Calculations on In3AlP2As2 (space group Amm2, #38) (Amm2-type order, 42% pairs of dissimilar atoms) with PBEsol yield a calculated VBM–CBM gap of 0.53 eV.
With PBE+D3(BJ), we obtain for wurtzite AlN (space group P63mc) (at 12 GPa) a calculated VBM–CBM gap of 4.62 eV. In the lab, AlN (P63mc) at ambient pressure shows a band gap of 6.02 eV (298 K, direct).
Calculations on dhcp palladium (space group P6_3/mmc, #194) (+3% equibiaxial strain in (0001), other strain components zero) with WC yield a calculated VBM–CBM gap of 0.00 eV. In experiments on unstrained Pd (Fm-3m), the band gap is 0 eV (a metal, no gap).
With revPBE, we obtain for IrCo3Si4 (space group R3, #146) (+1.5% [0001]/[1-100] shear strain) a calculated VBM–CBM gap of 0.00 eV.
Calculations on GeSe (germanium monoselenide) (space group Pnma, #62) (keeping the GeS lattice) with r²SCAN+rVV10 yield a calculated VBM–CBM gap of 0.37 eV. In the lab, unstrained GeSe (orthorhombic, Pnma) shows a band gap of 1.1 eV (indirect).
Calculations on PtPd3Ge2Si2 (space group Pm, #6) (at a pressure of 4 GPa) with LAK yield a calculated VBM–CBM gap of 0.00 eV.
With LDA, we obtain for cohenite (triiron carbide) (+2% strain along the [001] axis, no transverse cell relaxation) a calculated VBM–CBM gap of 0.00 eV. Experiment gives unstrained Fe3C (Pnma) a band gap of 0 eV (a metal, no gap).
Calculations on ordered W0.75Mo0.25 (space group R-3m, #166) (+2.4% biaxial strain parallel to (11-20)) with PBE yield a calculated VBM–CBM gap of 0.00 eV.